With r2SCAN+rVV10 with HSE06 band edges, we obtain for Br on S's site in NbS4 in C2/c (site 8f at 0.01 0.15 0.02) (remark: further charges may be stable) a (0/-) defect level above the top of the valence band of 0.21 eV and a (0/-) defect level below the bottom of the conduction band of 1.39 eV.